Computed values

O₂_ads on rhodium (111)
functional: RPBE//rev-vdW-DF2
remark: the same calculation in rev-vdW-DF2 missed its lab check; some starts fell apart, so it may be short-lived
adsorption energy E_ads (negative = bound): -0.92 eV
formation energy relative to H₂O(g) and H₂(g): 3.80 eV

RuCp2 adsorbed on bare α-Al2O3(0001), 0.73 intact molecules per nm²
functional: ωB97M-V//r2SCAN+rVV10
remark: not checked against measurements
adsorption energy (negative if bound): -1.44 eV

distorted cubic TaN(100), bare, with adsorbed BCl₃, 0.65 intact molecules per nm²
functional: rev-vdW-DF2
remark: the same calculation in r2SCAN+rVV10 missed its lab check; distant slab atoms move, so it may depend on the cell's size; the thin slab distorts; the surface is metastable, as it has a lower form; a bond of the surface opens
adsorption energy (negative if bound): -2.59 eV

Mo((CH3)3CN)2(N(CH3)2)2 adsorbed on Mo(110) precovered with 1.7 N(CH3)2 per nm², 1.75 nm² cell
functional: r2SCAN+rVV10//rev-vdW-DF2
remark: the same calculation in rev-vdW-DF2 missed its lab check on clean surfaces
adsorption energy E_ads (negative = bound): -4.65 eV
shift in adsorption energy vs. the clean surface (positive if weaker): 0.63 eV

In(acac)3 adsorbed on hydroxylated wurtzite ZnO(0001), with 5.6 bridging OH per nm², 0.69 intact molecules per nm²
functional: r2SCAN+rVV10
remark: not checked against measurements; partly dissociated, with a bond stretched by over 18%; the slab has an unscreened polarization field; a bond of the surface opens
adsorption energy (negative if bound): -2.22 eV

OsCp2 adsorbed on α-cristobalite SiO2(101) with 4.9 single silanols per nm², 0.61 intact molecules per nm²
functional: r2SCAN+rVV10
remark: this method missed its lab check
adsorption energy (negative if bound): -0.85 eV

adsorbed CO on Ru(0001) with preadsorbed O at 9.8 atoms/nm², simulation cell of 1.02 nm² in the surface plane
functional: optB88-vdW//rev-vdW-DF2
remark: the same calculation in rev-vdW-DF2 missed its lab check on clean surfaces
adsorption energy E_ads (negative = bound): -1.70 eV
shift in adsorption energy vs. the clean surface (positive if weaker): 0.28 eV

SiMe3(NMe2) adsorbed on Si(100)-(2×1), with one OH and one H on each dimer, and every OH on the same side of the row, 0.85 intact molecules per nm²
functional: rev-vdW-DF2//r2SCAN+rVV10
remark: not checked against measurements
adsorption energy (negative if bound): -0.82 eV

CH₃OH_ads on iridium (111)
functional: RPBE//rev-vdW-DF2
remark: the same calculation in rev-vdW-DF2 missed its lab check
adsorption energy E_ads (negative = bound): -0.04 eV
E_form (ref. CH₄(g), H₂O(g), H₂(g)): 1.25 eV

SiHMe3 adsorbed on hydroxylated monoclinic HfO2(-111), with 2.3 terminal OH and 2.3 bridging OH per nm², coverage 0.76 per nm², intact
functional: rev-vdW-DF2//r2SCAN+rVV10
remark: not checked against measurements
adsorption energy (negative if bound): -0.66 eV

OH on fluorinated β-Ga₂O₃(010) (2.9 terminal F and 8.7 bridging F per nm²), 0.73 intact molecules per nm²
functional: ωB97M-V//r2SCAN+rVV10
remark: not checked against measurements; the surface is metastable, as it has a lower form
adsorption energy (negative if bound): -1.28 eV

borazine adsorbed on bare Cu(111), 1.14 intact molecules per nm²
functional: r2SCAN+rVV10
remark: this method missed its lab check
adsorption energy (negative if bound): -1.00 eV

Ti(C₆H₆)₂ adsorbed on the N/Ti-terminated TiN(100) surface
functional: rev-vdW-DF2
remark: this method missed its lab check
adsorption energy E_ads (negative = bound): -0.93 eV
E_f [reference phases: Ti(s), CH₄(g), H₂(g)]: 11.67 eV

Si(OEt)4 adsorbed on bare monoclinic ZrO2(-111), 0.75 intact molecules per nm²
functional: ωB97M-V//r2SCAN+rVV10
remark: not checked against measurements
adsorption energy (negative if bound): -3.42 eV

GaMe3 adsorbed on β-Si3N4(0001) with 6.0 OH and 6.0 NH per nm², 0.67 intact molecules per nm²
functional: RPBE-D3//r2SCAN+rVV10
remark: not checked against measurements; the surface is metastable, as it has a lower form
adsorption energy (negative if bound): -0.59 eV

Al(CH3CH(CH2)CH3)2(EtCp) adsorbed on Al-terminated RuAl(100)
functional: optB88-vdW//rev-vdW-DF2
remark: the same calculation in rev-vdW-DF2 missed its lab check
adsorption energy E_ads (negative = bound): -2.12 eV
E_f [reference phases: Al(s), CH₄(g), H₂(g)]: 9.70 eV